Simulation summary

PBEsol run on Pt2SrZr (P4/mmm) (remark: doubtful) finished: Fermi-surface average of vF = 4.610 10⁵ m/s
r2SCAN+SOC run on AlCdGaSc (Pmmm) finished: average volume per atom = 18.4 Å3/atom
PBEsol+D3(BJ) run on Al2GaP3 (Imm2), under biaxial strain of +2% in the (001) plane finished: calculated Eg = 1.22 eV
PBEsol run on CoNi2 (I4/mmm), under biaxial strain of +0.5% in the (001) plane finished: lowest Γ-point phonon frequency excluding acoustic modes (imaginary reported as negative) = 193.2 cm-1
evGW@r2SCAN run on Al2GaInN4 (C2/m) finished: calculated direct gap Eg,dir = 3.715 eV
PET-OMAD-S (machine-learned potential) run on AsNbZr (I4/mmm), (001) biaxial strain, ε∥ = +1.6%, ε⊥ = 0 finished: lowest Γ-point phonon frequency excluding acoustic modes (imaginary reported as negative) = 88.59 cm-1
PBEsol run on double perovskite Ba2O6ScTa (Fm-3m) (remark: without LO-TO splitting) finished: highest Γ-point phonon frequency = 809 cm-1
r2SCAN run on CuTiZr2 (P4/mmm), under biaxial strain of +3% in the (100) plane finished: lowest Γ-point phonon frequency excluding acoustic modes (imaginary reported as negative) = 106.6 cm-1